Simulation summary

Compound & System & Method & Remark & Result \\
\hline
MoN(CO)3* dissociation to Mo(CO)3* and N* on β-Mo2N(001) (Mo/N termination) & - & rev-vdW-DF2 & - & Mo-N distance in the transition state (breaking bond) 2.70 Å; magnitude of the transition state's imaginary frequency (rigid slab) 88 cm-1; net Bader charge on the adsorbate in the transition state -2.25 e; zero-point correction to the forward barrier 0.00 eV \\
reaction Mo(N(CH3)2)4* + H* → Mo(N(CH3)2)3* + HN(CH3)2* on Mo(110) precovered with 11.4 H per nm² & supercell area of 1.75 nm² & rev-vdW-DF2 & - & Mo-N distance in the transition state (breaking bond) 2.31 Å; N-H distance in the transition state (forming bond) 1.32 Å; magnitude of the transition state's imaginary frequency (rigid slab) 1100 cm-1; net Bader charge on the adsorbate in the transition state -0.58 e; zero-point correction to the forward barrier -0.04 eV \\
reaction Mo((CH3)3CN)* → Mo* + (CH3)3CN* on Si-terminated hexagonal MoSi2(10-11) & - & rev-vdW-DF2 & the saddle has no imaginary mode on a rigid slab; the barrier may be too low, as DFT didn't follow the whole path & Mo-N distance in the transition state (breaking bond) 3.31 Å; net Bader charge on the adsorbate in the transition state -1.34 e; zero-point correction to the forward barrier -0.01 eV \\